First-principles data

LAK on r2SCAN geometries gives an In atom (with a share of the trapped electrons; neighbours O at 2.17, 2.19, 2.20 and 2.25 Å; nearest metal In at 2.94 Å; 1.91 Å from the defect) at an O vacancy holding one H (charge -1; as H on metal; the missing O was bonded to 2 In and 1 Ga; nearest metals In at 1.9 Å, In at 1.9 Å, Ga at 1.9 Å, In at 3.3 Å and Ga at 3.5 Å) in amorphous ternary oxide containing indium and gallium in a mole ratio of 1 to 2 (remark: such values missed their lab check, which had only other elements; a learned potential made the glass; metals trap two of the electrons, and in HSE06 such forms are almost never as stable as charge +1) a quadrupole coupling C_Q of ¹¹⁵In of 278 MHz and a field-gradient asymmetry η of 0.55. HSE06 on r2SCAN geometries predicts that an In atom (bonded to 4 O at 2.00 to 2.17 Å) in amorphous ternary oxide containing indium and gallium in a mole ratio of 3 to 1 (quenched sample no. 5, free of defects) (remark: such values missed their lab check, which had only other elements; a learned potential made the glass) has a quadrupole coupling C_Q of ¹¹⁵In of -327 MHz. DFT (r2SCAN) gives an In atom (with a share of the trapped electrons; neighbours O at 2.14, 2.18, 2.26 and 2.28 Å; nearest metal In at 2.90 Å; 1.95 Å from the defect) at an O vacancy (charge 0; the missing O was bonded to 4 In; nearest metals In at 1.9 Å, In at 1.9 Å, In at 2.3 Å, In at 2.4 Å and In at 3.8 Å) in amorphous ternary oxide containing indium and zinc in a mole ratio of 5 to 1 (remark: such values missed their lab check, which had only other elements; a learned potential made the glass; it may ionize in a larger cell; the sign means little, as η is near 1) a quadrupole coupling C_Q of ¹¹⁵In of 179 MHz and a field-gradient asymmetry η of 0.94. HSE06 on r2SCAN geometries predicts that an In atom (bonded to 5 O at 2.03 to 2.48 Å) in a-In–Ga–Zn–O with cation ratio In:Ga:Zn = 5:1:6 (quenched sample no. 7, free of defects) (remark: such values missed their lab check, which had only other elements; a learned potential made the glass) has a quadrupole coupling C_Q of ¹¹⁵In of 320 MHz. HSE06 on r2SCAN geometries predicts that an In atom (bonded to 5 O at 2.08 to 2.26 Å) in amorphous In-Ga oxide (In:Ga = 1:5) (defect-free, quenched sample 3) (remark: such values missed their lab check, which had only other elements; a learned potential made the glass) has a quadrupole coupling C_Q of ¹¹⁵In of -251 MHz. DFT (r2SCAN) predicts that an In atom (bonded to 6 O; 3.79 Å from the defect) at an O vacancy holding one H (charge +1; as H on metal; the missing O was bonded to 4 In; nearest metals In at 1.9 Å, In at 2.1 Å, In at 2.4 Å, In at 2.6 Å and In at 3.3 Å) in amorphous In-Zn oxide (In:Zn = 2:1) (remark: such values missed their lab check, which had only other elements; a learned potential made the glass) has a quadrupole coupling C_Q of ¹¹⁵In of 205 MHz and a field-gradient asymmetry η of 0.88. LAK on r2SCAN geometries gives an In atom (bonded to 5 O; 3.40 Å from the defect) at an O vacancy with one H 2.6 Å away (charge -1; as H on metal; the missing O was bonded to 3 In; the metals nearest to the vacant site are In at 1.9 Å, In at 2.2 Å, In at 2.3 Å, In at 2.9 Å and Zn at 3.2 Å) in a-In–Ga–Zn–O with cation ratio In:Ga:Zn = 10:1:1 (remark: such values missed their lab check, which had only other elements; a learned potential made the glass; it may ionize in a larger cell; metals trap two of the electrons, and in HSE06 such forms are almost never as stable as charge +1) a quadrupole coupling C_Q of ¹¹⁵In of 178 MHz. DFT (r2SCAN) predicts that an In atom (bonded to 6 O at 2.12 to 2.33 Å) in a-In–Ga–Zn–O with cation ratio In:Ga:Zn = 2:1:3 (quenched sample no. 7, free of defects) (remark: such values missed their lab check, which had only other elements; a learned potential made the glass) has a quadrupole coupling C_Q of ¹¹⁵In of -193 MHz and a field-gradient asymmetry η of 0.83. HSE06 on r2SCAN geometries gives an In atom (bonded to 6 O; 2.64 Å from the defect) at interstitial H (charge -1; as a hydroxyl; nearest metals In at 2.5 Å, In at 2.6 Å, In at 2.6 Å, In at 2.7 Å and In at 3.0 Å) in amorphous form of In<sub>2</sub>O<sub>3</sub> (remark: such values missed their lab check, which had only other elements; a learned potential made the glass; it may ionize in a larger cell; metals trap two of the electrons, and in HSE06 such forms are almost never as stable as charge +1; includes a lasting rearrangement of the glass) a quadrupole coupling C_Q of ¹¹⁵In of 214 MHz. DFT (r2SCAN) gives an In atom (bonded to 5 O; 3.02 Å from the defect) at an O vacancy holding one H (charge +1; as H on metal; the missing O was bonded to 4 Zn; nearest metals Zn at 1.9 Å, Zn at 2.0 Å, Zn at 2.0 Å, Zn at 2.6 Å and In at 3.0 Å) in amorphous In-Zn oxide (In:Zn = 1:5) (remark: such values missed their lab check, which had only other elements; a learned potential made the glass) a quadrupole coupling C_Q of ¹¹⁵In of -272 MHz and a field-gradient asymmetry η of 0.23. LAK on r2SCAN geometries predicts that an In atom (bonded to 5 O; 3.72 Å from the defect) at an O vacancy with one H 2.6 Å away (charge -1; as H on metal; the missing O was bonded to 2 In and 1 Zn; the metals nearest to the vacant site are In at 1.5 Å, In at 1.9 Å, Zn at 3.3 Å, Zn at 3.4 Å and Zn at 3.5 Å) in amorphous InGaZnO<sub>4</sub> with a low mass density of 5.53 g cm⁻³ (remark: such values missed their lab check, which had only other elements; a learned potential made the glass; the structure isn't a minimum in HSE06; metals trap two of the electrons, and in HSE06 such forms are almost never as stable as charge +1) has a quadrupole coupling C_Q of ¹¹⁵In of -184 MHz. LAK on r2SCAN geometries predicts that an In atom (bonded to 6 O; 3.55 Å from the defect) at an O vacancy holding two H (charge 0; as two H on metals; the missing O was bonded to 2 In and 2 Ga; nearest metals Ga at 2.0 Å, Ga at 2.0 Å, In at 2.6 Å, In at 2.6 Å and Ga at 3.5 Å) in amorphous ternary oxide containing indium and gallium in a mole ratio of 2 to 1 (remark: such values missed their lab check, which had only other elements; a learned potential made the glass) has a quadrupole coupling C_Q of ¹¹⁵In of 365 MHz. HSE06 on r2SCAN geometries predicts that an In atom (bonded to 4 O at 2.01 to 2.10 Å) in a-In–Ga–Zn–O with cation ratio In:Ga:Zn = 4:1:1 (quenched sample no. 7, free of defects) (remark: such values missed their lab check, which had only other elements; a learned potential made the glass) has a quadrupole coupling C_Q of ¹¹⁵In of 220 MHz. DFT (r2SCAN) predicts that an In atom (bonded to 5 O and 1 H; to 5 O without the defect; 2.16 Å from the defect) at interstitial H (charge -1; as H on metal; nearest metals In at 1.9 Å, Zn at 2.0 Å, In at 2.2 Å, In at 3.0 Å and In at 3.4 Å) in amorphous ternary oxide containing indium and zinc in a mole ratio of 1 to 1 (remark: such values missed their lab check, which had only other elements; a learned potential made the glass; usually not the lowest form at this charge; includes a lasting rearrangement of the glass) has a quadrupole coupling C_Q of ¹¹⁵In of -189 MHz and a field-gradient asymmetry η of 0.31. LAK on r2SCAN geometries predicts that an In atom (with a share of the trapped electrons; neighbours O at 2.18, 2.19, 2.20 and 2.30 Å; nearest metal In at 3.03 Å; 1.41 Å from the defect) at an O vacancy with one H 3.4 Å away (charge -1; as H on metal; the missing O was bonded to 1 In, 1 Ga and 2 Zn; the metals nearest to the vacant site are In at 1.4 Å, In at 2.1 Å, In at 2.1 Å, Zn at 3.0 Å and Ga at 3.4 Å) in a-In–Ga–Zn–O with cation ratio In:Ga:Zn = 4:2:3 (remark: such values missed their lab check, which had only other elements; a learned potential made the glass; metals trap two of the electrons, and in HSE06 such forms are almost never as stable as charge +1; the sign means little, as η is near 1) has a quadrupole coupling C_Q of ¹¹⁵In of -138 MHz and a field-gradient asymmetry η of 0.79. HSE06 on r2SCAN geometries gives an In atom (bonded to 5 O at 2.02 to 2.24 Å) in a-In–Ga–Zn–O with cation ratio In:Ga:Zn = 3:1:1 (quenched sample no. 7, free of defects) (remark: such values missed their lab check, which had only other elements; a learned potential made the glass) a quadrupole coupling C_Q of ¹¹⁵In of -364 MHz. LAK on r2SCAN geometries gives an In atom (bonded to 6 O; 2.78 Å from the defect) at interstitial H (charge -1; as H on metal; nearest metals Zn at 1.7 Å, Zn at 2.0 Å, In at 2.4 Å, In at 2.8 Å and Ga at 3.6 Å) in a-In–Ga–Zn–O with cation ratio In:Ga:Zn = 2:3:1 (remark: such values missed their lab check, which had only other elements; a learned potential made the glass; usually not the lowest form at this charge; includes a lasting rearrangement of the glass) a quadrupole coupling C_Q of ¹¹⁵In of 254 MHz. DFT (r2SCAN) gives an In atom (bonded to 6 O at 2.10 to 2.54 Å) in a-In–Ga–Zn–O with cation ratio In:Ga:Zn = 1:1:2 (quenched sample no. 7, free of defects) (remark: such values missed their lab check, which had only other elements; a learned potential made the glass) a quadrupole coupling C_Q of ¹¹⁵In of -246 MHz and a field-gradient asymmetry η of 0.26. LAK on r2SCAN geometries predicts that an In atom (neighbours O at 2.06, 2.19, 2.22, 2.24 and 2.25 Å; H at 1.84 Å; nearest metal In at 3.02 Å; 1.84 Å from the defect) at an O vacancy holding two H (charge 0; as two H on metals; the missing O was bonded to 2 In and 2 Zn; nearest metals Zn at 1.9 Å, In at 2.4 Å, Zn at 2.6 Å, In at 2.8 Å and Zn at 3.0 Å) in amorphous ternary oxide containing indium and zinc in a mole ratio of 1 to 2 (remark: such values missed their lab check, which had only other elements; a learned potential made the glass) has a quadrupole coupling C_Q of ¹¹⁵In of 162 MHz and a field-gradient asymmetry η of 0.36. DFT (r2SCAN) predicts that an In atom (bonded to 6 O; 3.95 Å from the defect) at an O vacancy holding two H (charge 0; as two H on metals; the missing O was bonded to 1 In, 2 Ga and 1 Zn; nearest metals Ga at 1.7 Å, Zn at 1.8 Å, In at 2.2 Å, Ga at 3.1 Å and In at 3.7 Å) in a-In–Ga–Zn–O with cation ratio In:Ga:Zn = 2:1:1 (remark: such values missed their lab check, which had only other elements; a learned potential made the glass) has a quadrupole coupling C_Q of ¹¹⁵In of 129 MHz and a field-gradient asymmetry η of 0.45. DFT (r2SCAN) gives an In atom (bonded to 6 O at 2.10 to 2.38 Å) in amorphous ternary oxide containing indium and gallium in a mole ratio of 1 to 1 (quenched sample no. 5, free of defects) (remark: such values missed their lab check, which had only other elements; a learned potential made the glass) a quadrupole coupling C_Q of ¹¹⁵In of 184 MHz and a field-gradient asymmetry η of 0.40. DFT (r2SCAN) gives an In atom (bonded to 5 O at 2.08 to 2.20 Å) in amorphous In-Ga-Zn oxide (In:Ga:Zn = 1:4:1) (defect-free, quenched sample 6) (remark: such values missed their lab check, which had only other elements; a learned potential made the glass; the sign means little, as η is near 1) a quadrupole coupling C_Q of ¹¹⁵In of -144 MHz and a field-gradient asymmetry η of 0.98. DFT (r2SCAN) predicts that an In atom (bonded to 5 O; 3.45 Å from the defect) at an O vacancy (charge +2; the missing O was bonded to 1 In and 2 Zn; nearest metals Zn at 2.2 Å, In at 2.2 Å, Zn at 2.2 Å, Zn at 2.5 Å and Zn at 2.8 Å) in amorphous In-Zn oxide (In:Zn = 1:3) (remark: such values missed their lab check, which had only other elements; a learned potential made the glass) has a quadrupole coupling C_Q of ¹¹⁵In of 285 MHz and a field-gradient asymmetry η of 0.66.